Crystal	Space group	Theory	Remark	Calculated VBM–CBM gap [eV]
CaTi2S4	P2/m, #10	GFN1-xTB (tight binding)	doubtful: it relaxed to a cell whose proportions differ from the given one's by over 8%	0.0